PtGeSeS2 (C2/m), p-type carriers; HSE06 with spin–orbit coupling; Seebeck coefficient at 600 K and a carrier concentration of 1e+18 cm⁻³ 567 μV/K; Seebeck coefficient at 600 K and a carrier concentration of 1e+19 cm⁻³ 370 μV/K; Seebeck coefficient at 600 K and a carrier concentration of 1e+20 cm⁻³ 183 μV/K; Seebeck coefficient at 600 K and a carrier concentration of 1e+21 cm⁻³ 56 μV/K